DFT results

F segregated at the fcc Ir Σ5 (310)[001] symmetric tilt GB, solute in place of Ir, solute density per area 1.07 nm⁻²; r2SCAN + Landauer transport (remark: this method missed its lab check on pure metals' clean boundaries; may not be converged); specific resistance added to the clean boundary's 0.008 fΩ m²; specific resistance 0.798 fΩ m²; mean electron reflection probability 62.0 %; Landauer conductance per area 0.7772 ×10¹⁵ S/m²
Cu substituting for Al at the Σ5 (210)[001] symmetric tilt grain boundary in L12 Al3Sc, number of solute atoms per unit GB area = 0.89 nm⁻²; LAK + Landauer transport (remark: the same calculation in r2SCAN missed its lab check on pure metals' clean boundaries; may not be converged); specific resistance added to the clean boundary's 0.29 fΩ m²; specific resistance 1.85 fΩ m²; mean electron reflection probability 51.6 %; Landauer conductance per area 0.2782 ×10¹⁵ S/m²
B at the Σ13 (431)[-111] symmetric tilt grain boundary in bcc Mo, interstitial, 3.95 solute atoms per nm²; LAK + Landauer transport (remark: the same calculation in r2SCAN missed its lab check on pure metals' clean boundaries; the solute changed the boundary's structure; may not be converged); specific resistance added to the clean boundary's -0.045 fΩ m²; specific resistance 0.818 fΩ m²; mean electron reflection probability 48.2 %; Landauer conductance per area 0.5893 ×10¹⁵ S/m²
Ru substituting for Al at the Σ3 (112)[1-10] symmetric tilt grain boundary in CsCl-type RuAl, 1.15 solute atoms per nm²; PBEsol + Landauer transport (remark: the same calculation in r2SCAN missed its lab check on pure metals' clean boundaries; may not be converged); specific resistance added to the clean boundary's 0.171 fΩ m²; specific resistance 0.793 fΩ m²; mean electron reflection probability 52.0 %; Landauer conductance per area 0.6556 ×10¹⁵ S/m²
O interstitial solute at the 70° (10 -6 -4 1)/(8 -6 -2 -9) asymmetric GB in hcp-Ru, MLIP stability rank 26/137 (rank 1 most stable), solute coverage 0.99 atoms/nm²; PBEsol + Landauer transport (remark: the same calculation in r2SCAN missed its lab check on pure metals' clean boundaries); specific resistance added to the clean boundary's 0.107 fΩ m²; specific resistance 0.870 fΩ m²; mean electron reflection probability (incident from the (10 -6 -4 1) grain) 55.0 %; mean electron reflection probability (incident from the (8 -6 -2 -9) grain) 60.5 %; Landauer conductance per area 0.6639 ×10¹⁵ S/m²
grain-boundary Ag in fcc Cu (Σ13 symmetric tilt, plane (510), axis [001]), solute in place of Cu, solute density per area 3.07 nm⁻²; LAK + Landauer transport (remark: the same calculation in r2SCAN missed its lab check on pure metals' clean boundaries; may not be converged); specific resistance added to the clean boundary's 0.026 fΩ m²; specific resistance 0.141 fΩ m²; mean electron reflection probability 13.7 %; Landauer conductance per area 0.9718 ×10¹⁵ S/m²
P at the Σ5 (210)[001] symmetric tilt grain boundary in fcc Rh, interstitial, 6.19 solute atoms per nm²; PBEsol + Landauer transport (remark: the same calculation in r2SCAN missed its lab check on pure metals' clean boundaries; may not be converged); specific resistance added to the clean boundary's 0.201 fΩ m²; specific resistance 0.518 fΩ m²; mean electron reflection probability 54.8 %; Landauer conductance per area 1.058 ×10¹⁵ S/m²
C at the asymmetric 31° grain boundary (-5 -3 4)/(-3 2 1) in θ-CuAl2, most stable arrangement found, 3.63 solute atoms per nm²; PBEsol + Landauer transport (remark: the same calculation in r2SCAN missed its lab check on pure metals' clean boundaries; the solute changed the boundary's structure; a lower structure may exist); specific resistance added to the clean boundary's 0.225 fΩ m²; specific resistance 1.16 fΩ m²; mean electron reflection probability (incident from the (-5 -3 4) grain) 53.8 %; mean electron reflection probability (incident from the (-3 2 1) grain) 52.4 %; Landauer conductance per area 0.4593 ×10¹⁵ S/m²
substitutional S on Ti sites at the (101) twin boundary in C54 TiSi2, 1.24 solute atoms per nm², with a the shortest axis and c the longest; r2SCAN + Landauer transport (remark: this method missed its lab check on pure metals' clean boundaries; may not be converged); specific resistance added to the clean boundary's 0.494 fΩ m²; specific resistance 1.48 fΩ m²; mean electron reflection probability 48.7 %; Landauer conductance per area 0.3300 ×10¹⁵ S/m²
interstitial N at the Σ7 (321)[-111] symmetric tilt grain boundary in CsCl-type NiAl, number of solute atoms per unit GB area = 3.26 nm⁻²; LAK + Landauer transport (remark: the same calculation in r2SCAN missed its lab check on pure metals' clean boundaries; may not be converged); specific resistance added to the clean boundary's 0.524 fΩ m²; specific resistance 1.31 fΩ m²; mean electron reflection probability 57.8 %; Landauer conductance per area 0.4397 ×10¹⁵ S/m²
interstitial O at the asymmetric 104° grain boundary (2 -3 5)/(-1 0 -1) in MnP-type NiSi, site ranked 141 of 156 from the most stable by a learned potential, 0.79 solute atoms per nm²; r2SCAN + Landauer transport (remark: this method missed its lab check on pure metals' clean boundaries; may depend on the cell's size; may not be converged); specific resistance added to the clean boundary's 0.050 fΩ m²; specific resistance 1.98 fΩ m²; mean electron reflection probability (incident from the (2 -3 5) grain) 52.6 %; mean electron reflection probability (incident from the (-1 0 -1) grain) 56.1 %; Landauer conductance per area 0.2739 ×10¹⁵ S/m²